Calculated properties

bcc Mo asymmetric Σ75 (3 -4 0)/(2 -11 10) GB, 52.2° misorientation, with interstitial O, site ranked 3 of 142 from the most stable by a learned potential, 0.67 solute atoms per nm² | PBEsol + Landauer transport (remark: the same calculation in r2SCAN missed its lab check on pure metals' clean boundaries) | Δγ_GB (specific resistance change from the clean GB): 0.022 fΩ m² | resistance-area product: 0.928 fΩ m² | average electron reflection coefficient, incident from the (3 -4 0) grain: 53.4 % | average electron reflection coefficient, incident from the (2 -11 10) grain: 52.7 % | area-normalised Landauer conductance, G/A: 0.5713 ×10¹⁵ S/m²
Ru at the Σ3(111)[1-10] coherent twin boundary in fcc Cu, substituting for Cu, 1.51 solute atoms per nm² | LAK + Landauer transport (remark: the same calculation in r2SCAN missed its lab check on pure metals' clean boundaries; the solute hardly binds there; the solute's site lies off the boundary plane; may not be converged) | Δγ_GB (specific resistance change from the clean GB): 0.194 fΩ m² | resistance-area product: 0.220 fΩ m² | 1 − T̄ (T̄ = mean electron transmission probability): 19.7 % | area-normalised Landauer conductance, G/A: 0.8952 ×10¹⁵ S/m²
B-decorated (11-22)[1-100] symmetric tilt grain boundary in hcp Ru, interstitial, 4.23 solute atoms per nm² | LAK + Landauer transport (remark: the same calculation in r2SCAN missed its lab check on pure metals' clean boundaries; may not be converged) | Δγ_GB (specific resistance change from the clean GB): 0.013 fΩ m² | resistance-area product: 0.407 fΩ m² | 1 − T̄ (T̄ = mean electron transmission probability): 40.6 % | area-normalised Landauer conductance, G/A: 0.9988 ×10¹⁵ S/m²
Zn-on-Al substitutional defect at a CsCl-type NiAl Σ5 (310)[001] symmetric tilt CSL boundary, 1.29 solute atoms per nm² | PBEsol + Landauer transport (remark: the same calculation in r2SCAN missed its lab check on pure metals' clean boundaries; may not be converged) | Δγ_GB (specific resistance change from the clean GB): -0.017 fΩ m² | resistance-area product: 0.539 fΩ m² | 1 − T̄ (T̄ = mean electron transmission probability): 35.2 % | area-normalised Landauer conductance, G/A: 0.6526 ×10¹⁵ S/m²